Calculated properties

## YCl (yttrium monochloride), 2D sheet, in-plane ε_xx = ε_yy = +2.4%
PBEsol results
density of states within about 0.2 eV of the Fermi level: 1.787 states/eV per atom
energy relative to the unstrained cell: 8.641 meV/atom
mean in-plane stress, positive in tension: 1.537 N/m

## InTiN2 (space group C2/m, #12), ε_[010] = +1%, uniaxial
PBEsol results
density of states within about 0.2 eV of the Fermi level: 0.423 states/eV per atom